First-principles data

1. rhombohedral Hf₄BN₃ (R3̄m), spin-orbit: if heavy: the Boltzmann equation for a metal (on r²SCAN's electron-phonon coupling, with PBEsol's spin-orbit correction) phonon-limited resistivity at 300 K in r2SCAN, with any correction for spin-orbit coupling 29.42 μΩ cm, phonon-limited resistivity at 300 K along the best direction 28.71 μΩ cm, ratio of the highest to the lowest resistivity by direction 1.08, mean free path of electrons at 300 K in r2SCAN, with any correction for spin-orbit coupling 5.5 nm, Drude lifetime of the electrons at 300 K in r2SCAN, with any correction for spin-orbit coupling 6.2 fs, resistivity at 300 K of a square wire 8 nm wide in r2SCAN, with any correction for spin-orbit coupling 46.1 μΩ cm
2. rhombohedral Sc₃ZrO (R3m), spin-orbit: if heavy: phonons alone in r²SCAN, at 300 K phonon-limited resistivity at 300 K in r2SCAN, with any correction for spin-orbit coupling 129.17 μΩ cm, mean free path of electrons at 300 K in r2SCAN, with any correction for spin-orbit coupling 2.1 nm